First-principles data

formula & symmetry & theory & volume [Å³/atom] \\
\hline
Tl2OBr2Cl2 & I4/mmm & r2SCAN+rVV10 & 28 \\
rhombohedral Sn3Hf5Mg2B6 & R3m & DFT (r2SCAN) & 16 \\